Calculated properties

| Crystal | System | Theory | Remark | Result |
|---|---|---|---|---|
| SiGe (F-43m) with V replacing 3.12% of the Ge atoms (7.3×10²⁰ cm⁻³) | ordered alloy, neutral dopants in a periodic supercell, undoped r2SCAN lattice parameters, without SOC | LAK on r2SCAN geometries | not checked against measurements | spectral weight of the band crossing EF after unfolding 70 %; V-derived fraction of the band at the Fermi level EF 20 %; Fermi-surface band character from the original atom on the dopant site, before substitution 1.8 % |
| Fd-3m Ge_(1−x)Cd_x with x = 1.56% (6.8×10²⁰ substitutional Cd atoms per cm³) | periodic charge-neutral doping, pristine r2SCAN lattice constants, SOC not included, using the L-valley conduction band edge | LAK on r2SCAN geometries | not checked against measurements; the band is ill-defined at some k-points | spectral weight of the band crossing EF after unfolding 54 %; Cd-derived fraction of the band at the Fermi level EF 10 %; Fermi-surface band character from the original atom on the dopant site, before substitution 1.6 % |
| Zn₂SnO₄ (P₄₁₂₂):Ta_Sn 25%, 3.1×10²¹ cm⁻³ | periodically doped with neutral impurities, r2SCAN cell parameters from before doping, excluding SOC | LAK on r2SCAN geometries | not checked against measurements | spectral weight of the band crossing EF after unfolding 60 %; Ta-derived fraction of the band at the Fermi level EF 21 %; Fermi-surface band character from the original atom on the dopant site, before substitution 5.7 % |
| 2H-MoTe₂:V (P63/mmc, [V] = 5.4×10²⁰ cm⁻³, 4.17% of Mo sites) | layered bulk, periodic dopants (q = 0), undoped r2SCAN+rVV10 cell, w/o SOC | TASK on r2SCAN+rVV10 geometries | not checked against measurements | spectral weight of the band crossing EF after unfolding 61 %; V-derived fraction of the band at the Fermi level EF 13 %; Fermi-surface band character from the original atom on the dopant site, before substitution 3.0 % |